First-principles data

compound; space group; system; functional; remark; result
amorphous 1:3:2 indium-gallium-zinc oxide; -; "Ga atom (neighbours O at 1.83, 1.84, 1.85 and 1.85 Å; nearest metal Zn at 2.90 Å; 2.33 Å from the defect) at an O vacancy (charge +2; the missing O was bonded to 1 In, 2 Ga and 1 Zn; nearest metals In at 2.0 Å, Ga at 2.3 Å, Zn at 2.4 Å, Ga at 2.4 Å and In at 2.7 Å)"; LAK on r²SCAN geometries; "such values missed their lab check; a learned potential made the glass; includes a lasting rearrangement of the glass; the sign means little, as η is near 1"; "quadrupole coupling C_Q of ⁷¹Ga -7.4 MHz; field-gradient asymmetry η 0.98"
Cu on In's site with added H near the interface of amorphous HfO2 on amorphous In2O3; -; 3.2 Å into the amorphous In2O3 from interface 1; hybrid DFT (HSE06); "one site in one model; this method missed its lab check"; isotropic O-17 hyperfine coupling of the atom with the most spin (charge state +4) -53.3 MHz
a-In-Ga-O (cation ratio In:Ga = 1:2); -; "O atom (bonded to 3 In; 2.99 Å from the defect) at an O vacancy holding one H (charge -1; as H on metal; the missing O was bonded to 3 Ga; nearest metals Ga at 1.6 Å, Ga at 2.1 Å, Ga at 2.9 Å, In at 3.1 Å and In at 3.4 Å)"; LAK on r²SCAN geometries; "such values missed their lab check; a learned potential made the glass; metals trap two of the electrons, and in HSE06 such forms are almost never as stable as charge +1; includes a lasting rearrangement of the glass"; quadrupole coupling C_Q of ¹⁷O 5.12 MHz
one rhodium atom incorporated on the molybdenum sublattice of Mo3Si at 0.6 Å below the silicon-terminated (110) face; -; -; r²SCAN+rVV10 on rescaled rev-vdW-DF2 geometries; the same calculation in rev-vdW-DF2 missed its lab check on pure metals; "substitution energy (Rh taken from solid Rh, Mo returned to solid Mo) -0.22 eV; segregation energy (from the like site 4.1 Å deep, negative if this site is favored) -0.85 eV"
Mg on the W site at the (112)[1-10] symmetric tilt grain boundary in C11b WSi2; -; A = 0.82 nm² per solute; DFT (r2SCAN); not checked against measurements; "Rice-Wang change in the work of separation per solute atom (negative if embrittling) (solute at its most stable site on either fracture surface) -1.57 eV; change in the work of separation per area (solute at its most stable site on either fracture surface) -0.31 J/m²; free-surface segregation energy from a substitutional site in bulk WSi2 (negative if bound) (solute at its most stable site on either fracture surface) -2.84 eV"
an O vacancy with added H near the interface of amorphous HfO2 on amorphous Al2O3; -; 5.5 Å into the amorphous HfO2 from interface 1; HISS; "one site in one model; a lower structure may be missing; the passivant doesn't stay bonded at the defect; its depth differs with its charge; not checked against measurements"; binding energy (positive if bound) relative to a free H atom (charge +2 before and after) 1.11 eV
a shorted capacitor of polar (Pca21) Hf0.5Zr0.5O2 (001) between Ti-ended TiN(111) electrodes; -; 8 cation planes thick, ordered alloy, rock-salt TiN strained to fit the film, single domain, polarization counted from cubic fluorite, with Al in place of all the outermost cations and 1/2 O removed for each outermost cation at its top interface, polarized away from the top interface, at the interface that the polarization points toward; r²SCAN+rVV10; "not checked against measurements; the film became distorted at an interface; the film reconstructed here"; "areal density of contacts from the film's Zr to the electrode's Ti 13.9 per nm²; shortest length of contacts from the film's Zr to the electrode's Ti 2.90 Å; mean length of contacts from the film's Zr to the electrode's Ti 3.38 Å"
monoclinic As2Se3; P21/c; interstitial Ni, with the pure elements as reservoirs; r²SCAN+rVV10 with HSE06 band edges; "a lower state may be missing; not checked against measurements"; "formation energy with Fermi level in mid gap 0.25 eV; most stable charge with Fermi level in mid gap 0.00 e"
β-gallia; C2/m, #12; oxygen vacancies, O site (CN = 3, two octahedral Ga neighbors), charge state 0; PBEsol (partly with r²SCAN force constants) + T-matrix; "not checked against measurements; a lower structure may have been missed; this charge state may not be the stable one"; lowest resonant phonon-scattering frequency (sharp or broad, from the scattering phase shifts) 1.4 THz
the reaction HCN* → CN* + H* on Si-terminated HfSi(210) (axes b < c < a); -; -; RPBE//rev-vdW-DF2; not checked against measurements; reaction energy (each species adsorbed separately) 0.24 eV
polar orthorhombic (Pca21) Hf0.5Zr0.5O2 with Ba on 3.12% of the cation sites and W on 3.12% of the cation sites; -; stress-free, one quasi-random Hf15Zr15BaWO64 cell; r²SCAN+rVV10; -; "mean Bader charge of Ba 1.54 e; mean Bader charge of Hf 2.73 e; mean Bader charge of Zr 2.68 e; mean Bader charge of W 3.13 e; mean Bader charge of O -1.34 e"
cubic gallium monophosphide; -; Re_{Ga}, net spin moment: 1 μB for charge +1, 0 μB for charge 0; hybrid DFT (HSE06); such values missed their lab check; "relaxation energy (charge +1, from the geometry of charge 0) 0.09 eV; Huang Rhys factor (charge +1, from the geometry of charge 0) 3.3; effective phonon energy (charge +1, along the +1/0 configuration coordinate) 24 meV; relaxation energy (charge 0, from the geometry of charge +1) 0.09 eV; Huang Rhys factor (charge 0, from the geometry of charge +1) 3.3; effective phonon energy (charge 0, along the +1/0 configuration coordinate) 25 meV"
diamond-cubic germanium; -; Ag_{Ge}, ground-state structure at each charge state q; hybrid DFT (HSE06); the spin is unsure; "change in formation energy at a hydrostatic volume change of -1.5% (charge 0) 45 meV; change in formation energy at a hydrostatic volume change of +1.5% (charge 0) -45 meV; change in formation energy at -1% strain under uniaxial stress along [110] in the most favourable orientation (charge 0) 16 meV; change in formation energy at +1% strain under uniaxial stress along [110] in the most favourable orientation (charge 0) -22 meV"
reaction Si2H6* → SiH3SiH2* + H* on Si-terminated IrSi(011) (axes b < a < c) precovered with 4.4 PF3 per nm²; -; surface cell area 1.57 nm²; harmonic transition-state theory on r²SCAN+rVV10//rev-vdW-DF2; "the same calculation in rev-vdW-DF2 missed its lab check on clean surfaces' barriers; the saddle has no imaginary mode on a rigid slab; any barrier to entering the layer is left out"; log10 of the reaction probability per collision from the gas (300 °C, if the layer doesn't block it) -2.1
SiHCl3 adsorbed on hydroxylated bixbyite In2O3(111), with 3.4 bridging OH per nm²; -; coverage 0.56 per nm², intact; ωB97M-V//r²SCAN+rVV10; not checked against measurements; adsorption energy (negative if bound) -1.53 eV
insertion BBr3(g) + SiF2(g) → BBr2SiBrF2(g); -; -; PBE0-D3(BJ)//ωB97X-D3(BJ); -; reaction enthalpy at 298 K -160.9 kJ/mol